Simulation summary

At the r2SCAN+rVV10 with HSE06 band edges level, Te vacancy in rhombohedral Bi2Te3 (R-3m) (site 6c at 0 0 0.21) (remark: further charges may be stable) shows a ZPL (e⁻ capture at q = +1) of 0.50 eV, a relaxation energy E_rel (electron capture, initial charge +1) of 0.29 eV, an average vibrational quantum for electron capture by a centre of charge +1 of 8 meV, a lower-bound estimate of the Huang–Rhys parameter S for electron trapping in charge state +1 of 37.8 and a classical nonradiative multiphonon (NMP) barrier for electron capture in charge state +1 of 0.04 eV.